Computed values

When Sr2GaTaO6 (C2/m) (on the lattice of Sr2InTaO6) is calculated with PBEsol, the calculated smallest direct gap is 3.356 eV.
We ran LDA on KTaO3 (R-3) and found that its hole mass (harmonic mean over directions) is 1.971 m_e.
We ran PBE on Y2AlInN4 (I-4m2) (remark: without LO-TO splitting) and found that its top optical phonon is 578 cm-1.
In experiments on RhPb2 (I4/mcm), the band gap is 0 eV (C16, a metal, no gap). We ran LDA on RhPb2 (I4/mcm) and found that its calculated band gap is 0.00 eV.
We ran GFN1-xTB (tight binding) on ScGa3N4 (Pm-3m) and found that its bulk modulus is 90 GPa.
We ran MACE-MPA-0 (machine-learned potential) on CuSnO2 (Pm) (remark: doubtful: it includes the strain energy of another functional's geometry) and found that its energy of formation is -0.99 eV/atom.
We ran rVV10 on GeO (Cmce) and found that its hole mass (harmonic mean over directions) is 1.393 m_e.
We ran r2SCAN on Nb2MoVO8 (Cmm2) (remark: not the ground state) and found that its density of states within about 0.4 eV of the Fermi level is 0.233 states/eV per atom, its spin polarisation near the Fermi level is 49.94 % and its largest spin moment on one atom is 1.412 μB.